{"compound": "amorphous Si3N4 with 4.3 NH2 and 4.3 NH per nm²", "system": "reaction C5H9O2* + H* → tBuCOOH at a full inhibitor layer of pivalic acid (bound by tBuCOOH + NH2* → C5H9O2* + NH3; 3.4 per nm²), 1.16 nm² cell", "method": "transition-state theory on ωB97M-V//r²SCAN+rVV10", "remark": "r2SCAN+rVV10 missed its lab check on layers' densities and losses; its edge-sharing tetrahedra may be unusually reactive; one patch of a glass that a learned potential made; the slab has a lower form", "Ea,des of the gaseous product at 250 °C (Arrhenius) [eV]": 2.29, "log10 of the desorption rate constant of the gaseous product in s⁻¹ at 250 °C": -2.6}
{"compound": "amorphous TiO2 with 4.1×10¹⁴ OH/cm²", "system": "reaction [C4H9S]* + Ru(tmm)(CO)3 → [C4H9S]Ru(tmm)(CO)2* + CO (Ru(tmm)(CO)3 = tricarbonyl(trimethylenemethane)ruthenium) at a full inhibitor layer of butanethiol (bound by BuSH + OH* → C4H9S* + H2O; 2.7 per nm²), less one molecule per cell,, 1.46 nm² cell, gas at 10 Pa", "method": "transition-state theory on optB88-vdW//r²SCAN+rVV10", "remark": "not checked against measurements; one patch of a glass that a learned potential made; with estimated vibrations", "Ea,des of the gaseous product at 250 °C (Arrhenius) [eV]": 0.23, "log10 of the desorption rate constant of the gaseous product in s⁻¹ at 250 °C": 12.1}
{"compound": "methylated a-SiO2 (SiOCH model) with 2.8 Si-CH3 and 1.4 OH per nm²", "system": "reaction O-H* + AlEt3 → O-AlEt2* + C2H6 (AlEt3 = triethylaluminium), 1.45 nm² cell, gas at 10 Pa", "method": "transition-state theory on HSE06-D3(BJ)//r²SCAN+rVV10", "remark": "not checked against measurements; one patch of a glass that a learned potential made; the slab may have a lower form", "Ea,des of the gaseous product at 250 °C (Arrhenius) [eV]": 0.38, "log10 of the desorption rate constant of the gaseous product in s⁻¹ at 250 °C": 11.2}
{"compound": "amorphous HfO2 with 6.7×10¹⁴ OH/cm²", "system": "reaction OH* + pyrrole → NC4H4* + H2O, 1.19 nm² cell, gas at 10 Pa", "method": "transition-state theory on HSE06-D3(BJ)//r²SCAN+rVV10", "remark": "not checked against measurements; one patch of a glass that a learned potential made", "Ea,des of the gaseous product at 250 °C (Arrhenius) [eV]": 0.86, "log10 of the desorption rate constant of the gaseous product in s⁻¹ at 250 °C": 7.9}